diffusion of the pair of substitutional Cu and a vacancy on Ru sites along the Σ5 (310)[001] symmetric tilt grain boundary in CsCl-type RuAl
functional: RPBE
remark: not checked against measurements; may depend on the cell's width
point-defect segregation energy from bulk RuAl (negative if exothermic): -0.84 eV

C (Fd-3m), O on C's site next to S on C's site, charge +1, spin 1/2, about Cs symmetry, nucleus: C with 4 C at 1.54 to 1.55 Å, 2.51 Å from the atom with the most spin, mean of 2 alike
functional: DD-PBE0 on HSE06 geometries
isotropic HFCC for ¹³C: 14.9 MHz
anisotropic ¹³C HFC A_aniso (A∥ = A_iso + 2A_aniso): 1.44 MHz
net spin within the atom's Voronoi cell: 0.010 electrons

the aqueous cleavage of the Hf-O bond of Hf(OSiH3)2(OH)-OSiH3 (a cluster model of a silicate of Hf) by OH⁻, 3 further explicit waters, etchant at 1 mol/L, hydrolysis
functional: PBE0-D3(BJ)/SMD//B3LYP-D4
remark: this method missed its lab check; the change with temperature is unreliable; the metal has fewer neighbors than in many solids, so may react far more easily than its film; the metal may hold too few waters; ωB97M-V's barriers on metals are below measured ones; forms with a further bridge, which can be much lower, were left out
log10 of the Eyring rate constant per bond (s⁻¹) at 80 °C and 1 M etchant: 4.7

tetragonal MoSi₂(110) (Mo/Si-terminated) with N in a subsurface interstitial site, 9.3 N/nm² adlayer (5 per cell), weakest-bound atom placed in its most stable position 2.15 to 4.3 Å beneath the surface, all others adsorbed
functional: rev-vdW-DF2
remark: the layer reconstructs the surface, and other reconstructions may be lower
largest N-induced displacement of a host atom (all N atoms in the cell combined): 1.48 Å
lattice distortion energy of the host per cell, induced by all N atoms together: 3.49 eV

N on Si's site near the interface of SiO2 on Si(001) (model 3), 7.3 Å into the Si from interface 1
functional: TASK
remark: one site in one model; shallow levels aren't counted
preferred charge state for a Fermi level at the Si valence-band edge: 0.00 e
most stable charge state for a Fermi level at the Si conduction-band edge: -1 e

N_O with added H near the a-HfO₂/a-InGa₃Zn₂O₈ interface, depth in a-InGa₃Zn₂O₈ = 2.3 Å, relative to interface 1
functional: TASK
remark: one site in one model; the glass itself may hold the carrier; the passivant doesn't stay bonded at the defect; includes a wider rearrangement of the stack; its depth differs with its charge; the same calculation in HSE06 missed its lab check
+6/+5 CTL referenced to the VBM of amorphous InGa₃Zn₂O₈: 0.07 eV

a-In–Ga–Zn–O with cation ratio In:Ga:Zn = 4:1:1, O atom (of a hydroxyl; neighbours In at 2.25 Å (which has 6 O), In at 2.36 Å (6 O), In at 2.37 Å (4 O); H at 0.999 Å; 1.0 Å from the defect) at interstitial H (charge -1; as a hydroxyl; nearest metals In at 2.6 Å, In at 2.6 Å, In at 2.7 Å, Ga at 3.1 Å and In at 3.1 Å)
functional: r2SCAN ΔSCF
remark: a learned potential made the glass; metals trap two of the electrons, and in HSE06 such forms are almost never as stable as charge +1; includes a lasting rearrangement of the glass; without the cell's charged background, about 0.2 eV higher per unit of positive charge
O 1s binding energy relative to the average for oxygen in the defect-free film: 1.39 eV

(110)-oriented tungsten with 21.2 × 10¹⁴ hydrogen atoms/cm² added to its bare surface, recoil ejection of WH from the surface, WH kicked as a unit along the outward surface normal, shared ligands included, 10 W-W, 3 W-H and 1 H-W surface bonds, W 1.21 Å below the topmost atom, 0.85 nm² supercell, T = 0 K, one 10.95 eV recoil trajectory, fragment taken as the kicked atoms with whatever ligands clung to them, less any lost
functional: r2SCAN molecular dynamics
maximum restoring force on the departing fragment: 3.84 eV/Å
elevation gain of the outgoing fragment where the pull-back force peaks: 2.31 Å

single S atom adsorbed on monolayer WSe₂
functional: transition-state theory on r2SCAN+rVV10
remark: this method missed its lab check on barriers; the search for paths was incomplete; a saddle lies slightly off the traced path; assumes that the spin changes freely along the path
k_hop per path along the easiest direction (T = 25 °C): 1e-07 s⁻¹
k_hop per path along the easiest direction (T = 100 °C): 0.0012 s⁻¹
k_hop per path along the easiest direction (T = 250 °C): 48 s⁻¹
k_hop per path along the easiest direction (T = 400 °C): 18000 s⁻¹

NiAl₃ (Pnma), decohesion between adjacent (001) planes, cementite-type structure, axes c < a < b, cut between atomic planes 1.10 Å apart, with Al outermost on both sides
functional: r2SCAN+rVV10 on r2SCAN geometries
remark: not checked against measurements
ideal work of separation to form two surfaces relaxed with (1×1) periodicity: 3.29 J/m2
ideal work of separation W_sep to create two unrelaxed surfaces: 3.57 J/m2
maximum traction under rigid separation (estimated at the r2SCAN peak-traction opening): 22.0 GPa

Mo (Im3̄m), ordered substitutional alloy with Sn occupying 1/16 of the Mo sites, neutral Mo₁₅Sn supercell, space group Pm-3m, uniaxial tension along [100], transverse stresses relaxed
functional: RPBE
remark: not checked against measurements; earlier instabilities weren't tested
ideal tensile strength (ITS, first local maximum in true stress): 20.6 GPa
critical engineering strain εc at peak tensile stress: 12.5 %
relative change in ideal tensile strength (ITS) compared with the undoped material: -24.9 %

zinc-blende ZnS(110), with one H₂S for each top Zn, a third of them split into SH and H, reaction S-H* + AlMe3 → S-AlMe2* + CH4 (first ligand exchange), 1.22 nm² slab cell
functional: HSE06-D3(BJ)//r2SCAN+rVV10
remark: r2SCAN+rVV10 missed its lab check on barriers; the reference surface relaxed to a lower form
Ea from the adsorbed state: 0.31 eV
TS energy vs. separated reactants: -0.76 eV
reverse barrier from the adsorbed products: 2.04 eV

amorphous In-Ga-O with In:Ga = 1:5, Ga atom (with a share of the trapped electrons; neighbours O at 1.91, 1.92 and 1.96 Å; nearest metal Ga at 2.48 Å; 1.51 Å from the defect) at an O vacancy (charge 0; the missing O was bonded to 3 Ga; nearest metals Ga at 1.5 Å, Ga at 1.5 Å, Ga at 3.4 Å, Ga at 3.7 Å and Ga at 3.7 Å)
functional: r2SCAN meta-GGA
remark: a learned potential made the glass; includes a lasting rearrangement of the glass
s-electron gain inside the atomic sphere vs. the same atom with no defect: 0.16

InF₃(011̄2) surface, ligand transfer F* + AlCl3 → Cl* + AlFCl2, which hands Cl to a top In atom (originally bonded to 6 F), lateral cell area of 1.17 nm²
functional: HSE06-D3(BJ)//r2SCAN+rVV10
remark: not checked against measurements
reactant adsorption energy before reaction (negative means binding): -2.42 eV
reaction energy at infinite separation of both reactants and products: -0.60 eV
energy of reaction from the isolated reactants to the adsorbed products, without desorption: -1.93 eV
energy change on desorption of the gaseous product: 1.33 eV

fluorine-passivated Si(111) surface with one F per outermost Si atom, Cl atom (in C2H6AlCl; bonded to Al, and to Si of the surface) of reacted AlMe2Cl (turned into C2H6AlClF (with F from the slab, on Si)), coverage = 0.87/nm2
functional: r2SCAN+rVV10
remark: an idealized termination; other products may be lower
d_Cl-Al: 2.54 Å
Cl–Si(surf) bond length: 2.14 Å
Δz above the uppermost heavy atom of the adsorbate-free surface: 0.4 Å

near-interface Se vacancy with one extra O atom in the a-Al₂O₃/1L WSe₂ stack, located in the single layer of WSe₂, 1.6 Å off interface #1
functional: HSE06+D3(BJ)
remark: one site in one model
net spin moment, q = -2: 0.00 μB
shortest bond distance from the O atom, to a neighbouring Al, charge state -2: 1.849 Å
IAO partial charge on O (charge state -2): -0.83 e